{"compound": "ScMgNO", "space_group": "P4/mmm, No. 123", "system": "neutral O-site vacancy (V_O), pure-element reservoirs, 32-atom supercell", "method": "DFT-r2SCAN", "energy of formation [eV]": 7.1}
{"compound": "AlIn₂AsSb₂(100) surface", "space_group": "I-4m2, No. 119", "system": "6.6 Å thick film", "method": "DFT-HSE06", "mean distance to the closest neighbouring atom [Å]": 2.672, "separation of the film's two opposite outermost atomic planes [Å]": 5.084, "closest atom–atom distance [Å]": 2.641}
{"compound": "YGaI2Cl2", "space_group": "P-1", "method": "BEEF-vdW", "remark": "doubtful", "hole conductivity effective mass (directional harmonic mean) [m_0]": 0.925}
{"compound": "Zr2NiGe2", "space_group": "C2/m", "system": "(010) surface, 7.9 Å film", "method": "DFT-PBEsol", "DOS near E_F (about ±0.2 eV) [states/eV per atom]": 0.795}